First-principles data

## AlTi [Cmme]
PBEsol results
remark: doubtful: it relaxed to a cell whose proportions differ from the given one's by over 8%
average volume per atom: 16 Å3/atom

## RhAsSe [P2₁3], at 10 gigapascals
r2SCAN results
average volume per atom: 17 Å3/atom